DFT-r2SCAN run on Cu2Au5 [C2/c] finished: mean atomic volume = 16 Å3/atom
r2SCAN+U run on trigonal SrMoAsO6 [P312] finished: average QTAIM charge of Sr = 1.72 e, average QTAIM charge of Mo = 2.66 e, average QTAIM charge of As = 2.85 e, average QTAIM charge of O = -1.21 e
r2SCAN+SOC run on cubic MgNbOsGa [F-43m] finished: valence-band spin-splitting energy = 19 meV, coefficient α of the SOC-induced valence-band spin splitting = 0.40 eV Å, magnitude of the conduction-band spin splitting = 0.00 meV, conduction-band spin-splitting coefficient α = 0.06 eV Å
r2SCAN+rVV10 run on orthorhombic La3AuO [Pnma] finished: unscreened plasma frequency = 2.05 eV, √⟨v_F²⟩ = 2.64 ×10⁵ m/s, ρ0λ product = 32.8 ×10⁻¹⁶ Ω m², ωp,min = 1.86 eV, maximum plasma frequency = 2.17 eV, ρλ along the most favorable axis = 29.8 ×10⁻¹⁶ Ω m²